First-principles data

Nickel in an interstitial position in cristobalite-like germanium diselenide (space group I-42d, tetragonal) was studied in DD-RSH-CAM, where its nearest-neighbor Ni-Se distance (charge state +2) equals 2.50 Å, its nearest-neighbor Ni-Se distance (charge state +1) equals 2.48 Å and its nearest-neighbor Ni-Se distance (charge state -1) equals 2.36 Å.